With DFT (r2SCAN), we obtain for Ta2PtCu [Pmm2, No. 25] a 400–700 nm absorption cross section per volume of a sphere in water in the small-particle limit of 10 μm²/μm³ and a 700–1350 nm absorption cross section per volume of a sphere in water in the small-particle limit of 5.0 μm²/μm³.
Calculations on MoPt3 [I4/mmm, No. 139] with DFT (r2SCAN) yield a 400–700 nm absorption cross section per volume of a sphere in water in the small-particle limit of 6.8 μm²/μm³ and a 700–1350 nm absorption cross section per volume of a sphere in water in the small-particle limit of 2.9 μm²/μm³.
Calculations on PrRe4Si2 [Cmmm, No. 65] with DFT (r2SCAN) yield a 400–700 nm absorption cross section per volume of a sphere in water in the small-particle limit of 7.2 μm²/μm³ and a 700–1350 nm absorption cross section per volume of a sphere in water in the small-particle limit of 5.6 μm²/μm³.
Calculations on BaPd4In2 [I4/mcm, No. 140] with DFT (r2SCAN) yield a 400–700 nm absorption cross section per volume of a sphere in water in the small-particle limit of 23 μm²/μm³ and a 700–1350 nm absorption cross section per volume of a sphere in water in the small-particle limit of 6.6 μm²/μm³.
With DFT (r2SCAN), we obtain for Sc6Si5 [Ibam] a 400–700 nm absorption cross section per volume of a sphere in water in the small-particle limit of 16 μm²/μm³ and a 700–1350 nm absorption cross section per volume of a sphere in water in the small-particle limit of 4.9 μm²/μm³.
With DFT (r2SCAN), we obtain for CoNiZn2 [P4/mmm, No. 123] a 400–700 nm absorption cross section per volume of a sphere in water in the small-particle limit of 22 μm²/μm³ and a 700–1350 nm absorption cross section per volume of a sphere in water in the small-particle limit of 4.1 μm²/μm³.
Calculations on ZnIn3 [Pnma, No. 62] with DFT (r2SCAN) yield a 400–700 nm absorption cross section per volume of a sphere in water in the small-particle limit of 4.6 μm²/μm³ and a 700–1350 nm absorption cross section per volume of a sphere in water in the small-particle limit of 1.1 μm²/μm³.
Calculations on CaYPd2P2 [P-3m1] with DFT (r2SCAN) yield a 400–700 nm absorption cross section per volume of a sphere in water in the small-particle limit of 22 μm²/μm³ and a 700–1350 nm absorption cross section per volume of a sphere in water in the small-particle limit of 7.9 μm²/μm³.
With DFT (r2SCAN), we obtain for LiY6Al5 [Cmmm, No. 65] a 400–700 nm absorption cross section per volume of a sphere in water in the small-particle limit of 14 μm²/μm³ and a 700–1350 nm absorption cross section per volume of a sphere in water in the small-particle limit of 3.1 μm²/μm³.
With DFT (r2SCAN), we obtain for SrCa2Mg9 [R-3m, No. 166] a 400–700 nm absorption cross section per volume of a sphere in water in the small-particle limit of 22 μm²/μm³ and a 700–1350 nm absorption cross section per volume of a sphere in water in the small-particle limit of 3.2 μm²/μm³.
With DFT (r2SCAN), we obtain for LaMgNiZn2 [Imm2] a 400–700 nm absorption cross section per volume of a sphere in water in the small-particle limit of 18 μm²/μm³ and a 700–1350 nm absorption cross section per volume of a sphere in water in the small-particle limit of 5.1 μm²/μm³.
With DFT (r2SCAN), we obtain for SrPd2GeSb [P4/nmm, No. 129] a 400–700 nm absorption cross section per volume of a sphere in water in the small-particle limit of 38 μm²/μm³ and a 700–1350 nm absorption cross section per volume of a sphere in water in the small-particle limit of 5.4 μm²/μm³.
With DFT (r2SCAN), we obtain for SrCa2MgRh [P4/mmm, No. 123] a 400–700 nm absorption cross section per volume of a sphere in water in the small-particle limit of 35 μm²/μm³ and a 700–1350 nm absorption cross section per volume of a sphere in water in the small-particle limit of 8.8 μm²/μm³.
With DFT (r2SCAN), we obtain for Ti4PN3 [P6_3/mmc, No. 194] a 400–700 nm absorption cross section per volume of a sphere in water in the small-particle limit of 25 μm²/μm³ and a 700–1350 nm absorption cross section per volume of a sphere in water in the small-particle limit of 3.2 μm²/μm³.
With DFT (r2SCAN), we obtain for Sr3Pd2Au3 [Cmcm, No. 63] a 400–700 nm absorption cross section per volume of a sphere in water in the small-particle limit of 25 μm²/μm³ and a 700–1350 nm absorption cross section per volume of a sphere in water in the small-particle limit of 9.6 μm²/μm³.
With r²SCAN+rVV10, we obtain for Sr4PtAsO [I4mm, No. 107] a 400–700 nm absorption cross section per volume of a sphere in water in the small-particle limit of 11 μm²/μm³ and a 700–1350 nm absorption cross section per volume of a sphere in water in the small-particle limit of 7.0 μm²/μm³.
With DFT (r2SCAN), we obtain for BiCoSe2 [R-3m, No. 166] a 400–700 nm absorption cross section per volume of a sphere in water in the small-particle limit of 17 μm²/μm³ and a 700–1350 nm absorption cross section per volume of a sphere in water in the small-particle limit of 5.7 μm²/μm³.
Calculations on Nb5B2S2 [Cmce, No. 64] with DFT (r2SCAN) yield a 400–700 nm absorption cross section per volume of a sphere in water in the small-particle limit of 12 μm²/μm³ and a 700–1350 nm absorption cross section per volume of a sphere in water in the small-particle limit of 5.2 μm²/μm³.
With DFT (r2SCAN), we obtain for NiCu3 [P2/m] a 400–700 nm absorption cross section per volume of a sphere in water in the small-particle limit of 20 μm²/μm³ and a 700–1350 nm absorption cross section per volume of a sphere in water in the small-particle limit of 4.0 μm²/μm³.
With DFT (r2SCAN), we obtain for Sc5Co4Ru [P4/mmm, No. 123] a 400–700 nm absorption cross section per volume of a sphere in water in the small-particle limit of 13 μm²/μm³ and a 700–1350 nm absorption cross section per volume of a sphere in water in the small-particle limit of 5.2 μm²/μm³.
Calculations on Zr5AgIn4 [P4/mmm, No. 123] with DFT (r2SCAN) yield a 400–700 nm absorption cross section per volume of a sphere in water in the small-particle limit of 15 μm²/μm³ and a 700–1350 nm absorption cross section per volume of a sphere in water in the small-particle limit of 7.0 μm²/μm³.
Calculations on TiRhGe [Pnma] with DFT (r2SCAN) yield a 400–700 nm absorption cross section per volume of a sphere in water in the small-particle limit of 13 μm²/μm³ and a 700–1350 nm absorption cross section per volume of a sphere in water in the small-particle limit of 3.7 μm²/μm³.
Calculations on Sr3Pt4Sb4 [Immm, No. 71] with r²SCAN+rVV10 yield a 400–700 nm absorption cross section per volume of a sphere in water in the small-particle limit of 19 μm²/μm³ and a 700–1350 nm absorption cross section per volume of a sphere in water in the small-particle limit of 10 μm²/μm³.
With DFT (r2SCAN), we obtain for Pt2Sn [I4/mmm, No. 139] a 400–700 nm absorption cross section per volume of a sphere in water in the small-particle limit of 20 μm²/μm³ and a 700–1350 nm absorption cross section per volume of a sphere in water in the small-particle limit of 6.4 μm²/μm³.